Computed values

## indium tantalum tungsten selenide (InTa2WSe6) (P-6)
r2SCAN meta-GGA results
crystallographic density Dx: 7.46 g/cm^3
ΔE vs. competing phases: 30 meV per atom
cohesive energy: 4.90 eV per atom
density of states at the Fermi energy: 0.33 per eV per atom

## CoCu3Be8 intermetallic (R3m), (10-11) surface plane
r2SCAN meta-GGA results
γ_surf: 2.37 J m⁻²

## CsSe3S3 (P-1)
r²SCAN+rVV10 results
mean surface energy of the equilibrium morphology: 0.19 J m⁻²
flatness of the equilibrium crystal habit: 1.18
Wulff shape elongation: 1.11
formation energy at a particle size of 5 nm: -0.280 eV per atom

## rubidium barium vanadium oxide (RbBa2VO5) (I4/mcm)
r2SCAN meta-GGA results
magnetic moment per atom: 0.00 μ_B/atom

## cesium nitrite (P3121)
r2SCAN meta-GGA results
crystallographic density Dx: 3.70 g/cm^3
ΔE vs. competing phases: -3 meV per atom
cohesive energy: 3.78 eV per atom
expt.: CsNO2 (cubic, Pm-3m): density 3.5 g/cm³

## yttrium scandium oxide (Y7ScO12) (C2/c), (11-1) surface plane
r2SCAN meta-GGA results
γ_surf: 1.31 J m⁻²

## Ir9CdSn8Bi2 intermetallic (P-3m1)
r2SCAN meta-GGA results
average volume per atom: 20.7 Å³ per atom

## tricalcium tungstate (R-3)
r2SCAN meta-GGA results
mean surface energy of the equilibrium morphology: 1.06 J m⁻²
dominant facet family's share of the equilibrium crystal shape (ECS) area: 40 %
flatness of the equilibrium crystal habit: 1
Wulff shape elongation: 1
sphericity of the equilibrium crystal shape: 0.95
formation energy at a particle size of 5 nm: -2.951 eV per atom

## ScTi2Tc4 intermetallic (R-3m), (01-12) surface plane
r2SCAN meta-GGA results
work function: 3.16 eV

## CuNbF8 (P2/c)
r2SCAN meta-GGA results
remark: the magnetic order is undecided
maximum on-site magnetic moment: 1.21 μB
Js: 0.18 T
energy of the lowest non-ferromagnetic order relative to the ferromagnetic state: 0.0 meV per magnetic atom

## HfZrSe4 (P-3m1)
r²SCAN+rVV10 results
shear modulus: 24 GPa
tensile modulus: 59 GPa

## NaLi4Mg4Zn5BeAl5Te20 (P1), (100) surface
r2SCAN meta-GGA results
remark: perhaps lowered by a distortion
γ_surf: 0.39 J m⁻²